Calculated properties

At the hybrid DFT (HSE06) level, trigonal PbZr2Ba3O9 (P-3m1, trigonal) shows a computed band gap Eg of 4.57 eV.
According to MVS, the (100) surface of RhAgTe4 (P2/m) (10.2 Å film) has a computed band gap Eg of 0.00 eV.
According to hybrid DFT (HSE06), orthorhombic Ni5Si (Pmmn, orthorhombic) has a computed band gap Eg of 0.00 eV.
According to evGW0@r²SCAN, IrRh3P8 (P1) has a computed band gap Eg of 1.06 eV.
According to HISS, the (100) surface plane of tetragonal SnHg2SiAs4 (I-4, tetragonal) (t_film = 12.0 Å) has a computed band gap Eg of 1.33 eV.
According to hybrid DFT (HSE06), V3B3C (Cmcm) has a computed band gap Eg of 0.00 eV.
At the HISS level, the (110) surface plane of tetragonal CoRu4Ta2Ti3 (P4mm, tetragonal) (t_film = 6.4 Å) shows a computed band gap Eg of 0.00 eV.
According to HISS+SOC, orthorhombic Pt2Pd4Ge3 (Amm2, orthorhombic) has a computed band gap Eg of 0.00 eV.
At the r²SCAN+D3(BJ) level, the (001) surface plane of triclinic WLiNa3O5 (P-1, triclinic) (t_film = 14.1 Å) shows a computed band gap Eg of 3.95 eV.
At the hybrid DFT (HSE06) level, tetragonal NiCo2Ta (I-4m2, tetragonal) shows a computed band gap Eg of 0.00 eV.
According to hybrid DFT (HSE06), the (11-20) surface of WMoAl2N4 (P3m1) (4.5 Å film) has a computed band gap Eg of 0.56 eV.
According to optPBE-vdW, tetragonal Ni6GeTe2 (I4mm, tetragonal) has a computed band gap Eg of 0.00 eV.
At the DFT-PBEsol level, the (0001) surface plane of rhombohedral Pt3MnSb8 (R-3, rhombohedral) (t_film = 11.1 Å) (remark: not the ground state) shows a computed band gap Eg of 0.00 eV.
At the DFT (r2SCAN) level, the (110) surface plane of cubic AlFeMnV (F-43m, cubic) (t_film = 6.0 Å) (remark: doubtful) shows a computed band gap Eg of 0.00 eV.
According to HISS, tetragonal NiRhLaP2 (P4/nmm, tetragonal) has a computed band gap Eg of 0.00 eV.
According to HSE03, the (100) surface of Cs2MgI4 (I4/mmm) (8.7 Å film) has a computed band gap Eg of 3.12 eV.
According to DFT-PBEsol, a thin (001)-oriented layer of CuNi (~12 Å thick) has a computed band gap Eg of 0.00 eV.
According to WC, tetragonal TiSc4Sb5 (I4/mmm, tetragonal) has a computed band gap Eg of 0.00 eV.
According to hybrid DFT (HSE06), trigonal Zn4Cd2S5Te (P3, trigonal) has a computed band gap Eg of 2.63 eV.
According to hybrid DFT (HSE06), the (100) surface plane of tetragonal La5P4S (I4/mmm, tetragonal) (t_film = 8.4 Å) has a computed band gap Eg of 0.00 eV.
At the HSE03 level, half-Heusler BiPdYb shows a computed band gap Eg of 0.00 eV.
According to hybrid DFT (HSE06), the (110) surface plane of tetragonal VWO4 (I4_1md, tetragonal) (t_film = 4.7 Å) has a computed band gap Eg of 1.39 eV.
According to OFR2, monoclinic Au3CuAg2I8 (C2, monoclinic) has a computed band gap Eg of 0.00 eV.
According to DFT-PBEsol, the (111) surface plane of cubic Ir3Mn (Pm-3m, cubic) (t_film = 6.5 Å) has a computed band gap Eg of 0.00 eV.
According to hybrid DFT (HSE06), hexagonal GaV4MgC2 (P-6m2, hexagonal) has a computed band gap Eg of 0.00 eV.
According to WC, Cs6P2Se5S (Cm) has a computed band gap Eg of 2.20 eV.
According to hybrid DFT (HSE06), triclinic AuPtNb10 (P-1, triclinic) has a computed band gap Eg of 0.00 eV.
According to hybrid DFT (HSE06), the (001) surface of Ga4SiO8 (C2/m) (7.5 Å film) has a computed band gap Eg of 2.73 eV.
According to hybrid DFT (HSE06), the (110) surface plane of monoclinic Ni2Ti3Zr2 (C2/m, monoclinic) (t_film = 14.3 Å) has a computed band gap Eg of 0.00 eV.
At the HISS level, the (110) surface plane of monoclinic TcSrO3 (C2/m, monoclinic) (t_film = 10.4 Å) shows a computed band gap Eg of 2.17 eV.
According to HSE06+D3, monoclinic Hf3S2Se3Te (Cm, monoclinic) has a computed band gap Eg of 0.66 eV.
According to DFT-PBEsol, the (100) surface plane of alpha-IrV (t_film = 11.5 Å) has a computed band gap Eg of 0.00 eV.